Calculations on δ-MoN [P6_3mc, No. 186] (+2.4% biaxial strain in the (0001) plane) with DFT-PBE yield a DOS within ~0.4 eV of EF of 0.395 states/eV per atom, a strain energy per atom of 19.77 meV/atom and a mean in-plane stress σ∥ (positive = tensile) of 12.47 GPa. Calculations on NbSiC2 [P3m1, No. 156] with DFT-r2SCAN yield a DOS within ~0.4 eV of EF of 0.333 states/eV per atom. With DFT-PBEsol, we obtain for MnP-type ZrTe [Pnma, No. 62] a DOS within ~0.4 eV of EF of 0.499 states/eV per atom. With DFT-PBE, we obtain for Ti2NbSr3O9 [P4/mmm, No. 123] (-4.5% biaxial strain in the (001) plane) (remark: doubtful) a DOS within ~0.4 eV of EF of 0.173 states/eV per atom. Calculations on antiperovskite GaMn3C (no spin) with MS2 yield a DOS within ~0.4 eV of EF of 0.677 states/eV per atom. Calculations on Sn3ReS6Se2 [P3m1] with DFT-PBE yield a DOS within ~0.4 eV of EF of 0.263 states/eV per atom. With DFT-r2SCAN, we obtain for W2NbTaAs8 [Cm, No. 8] (-3% biaxial strain in the (100) plane) a DOS within ~0.4 eV of EF of 0.289 states/eV per atom, a strain energy per atom of 30.81 meV/atom and a mean in-plane stress σ∥ (positive = tensile) of -9.899 GPa. Calculations on MoNbTi2S8 [P3m1, No. 156] with DFT-PBE yield a DOS within ~0.4 eV of EF of 0.383 states/eV per atom.